orthorhombic ordered GaAs0.5P0.5 (space group Pmc21) was studied in GGA-PBEsol, where its atomic volume equals 21.3 Å3/atom.

Within HSE, monoclinic MnAu3Mg (space group P21/m) (using the MnAu3Al cell parameters) is found to have a theoretical Eg of 0.00 eV.